Calculated properties

With ωB97M-V/SMD//B3LYP-D4, we obtain for the aqueous cleavage of the Si-N bond of Si(CH3)3-NHSiH3 (a cluster model of SiCN) by HF (3 further explicit waters, etchant at 1 mol/L, associative path) (remark: this method missed its lab check) a Gibbs energy change ΔG for forming the prereaction complex from the separated reactants at 25 °C of 21.4 kJ/mol, a G(TS1) − G(separated reactants) for Si–F formation at 25 °C of 41.7 kJ/mol, a G(adduct intermediate) − G(separated reactants) at 25 °C of 0.1 kJ/mol, a Gibbs free energy change ΔG on going from the separated reactants to the second TS (Si–N scission) at 25 °C of 0.8 kJ/mol and a ΔG(separated reactants → product complex) at 25 °C of -27.7 kJ/mol.

With RPBE//rev-vdW-DF2, we obtain for the reaction NH* + O* → OH* + N* on Mo/N-terminated β-Mo2N(001) (remark: not checked against measurements) a ΔE_r (each adsorbed species calculated separately) of 0.23 eV.